DFT results

Formula  Space group  Functional  Result
Fe2PtCo  Pmmm, orthorhombic  rSCAN  density of states within about 0.2 eV of the Fermi level 0.865 states/eV per atom; mean Fermi velocity 3.379 10⁵ m/s; spin polarisation near the Fermi level -68.16 %; largest spin moment on one atom 3.006 μB
fcc calcium  -  PBE+D3(BJ)  density of states within about 0.2 eV of the Fermi level 1.279 states/eV per atom; mean Fermi velocity 3.622 10⁵ m/s